Computed values

* Ge vacancy defect near the (001) Ge/GeO$_{2}$ interface, depth 3.5 Å in Ge (interface 1), site coordinated by 4 Ge: TASK (remark: one site in one model; shallow levels aren't counted; a nearby site is lower; a lower state of another sort isn't counted) equilibrium charge state at E$_{F}$ = E$_{VBM}$ of Ge -1 e, most stable charge state for a Fermi level at the Ge conduction-band edge -3 e